Computed values

According to GGA-PBEsol, triclinic CuScYS2Te2O14 (space group P1) (remark: doubtful: the cell and its end members may not have kept one structure) has a mixing enthalpy with respect to P-1 Y2CuS2Te2O14 and P-1 Sc2CuS2Te2O14 of 18.75 meV atom⁻¹.